Calculated properties

tetragonal Ba1 K2 O4 [#139] by a fit to the RPA's screening (on r²SCAN's bands) -> screening wave vector 1.09 Å⁻¹
monoclinic Al1 O4 P1 [#3] by a fit to the RPA's screening (on r²SCAN's bands) -> screening wave vector 1.33 Å⁻¹
monoclinic InVO4 [#12] by a fit to the RPA's screening (on r²SCAN's bands) -> screening wave vector 1.34 Å⁻¹
cubic O10 P4 [#217] by a fit to the RPA's screening (on r²SCAN's bands) -> screening wave vector 1.32 Å⁻¹
orthorhombic Rb3 S2 Se1 [#71] by a fit to the RPA's screening (on r²SCAN's bands) -> screening wave vector 1.15 Å⁻¹
triclinic Al3 Mg3 N5 [#1] by a fit to the RPA's screening (on r²SCAN's bands) -> screening wave vector 1.33 Å⁻¹
cubic Ca2 O4 Si1 [#227] by a fit to the RPA's screening (on r²SCAN's bands) -> screening wave vector 1.45 Å⁻¹
tetragonal Ba1 Cl2 [#141] by a fit to the RPA's screening (on r²SCAN's bands) -> screening wave vector 1.16 Å⁻¹
zircon-type YAsO4 [I41/amd] by a fit to the RPA's screening (on r²SCAN's bands) -> screening wave vector 1.41 Å⁻¹
Ga2O3 [C2/m] by a fit to the RPA's screening (on r²SCAN's bands) -> screening wave vector 1.35 Å⁻¹
orthorhombic Mg3 Mo1 N4 [#31] by a fit to the RPA's screening (on r²SCAN's bands) -> screening wave vector 1.33 Å⁻¹
Sc3In3N2O2F20 [P-1] by a fit to the RPA's screening (on r²SCAN's bands) -> screening wave vector 1.38 Å⁻¹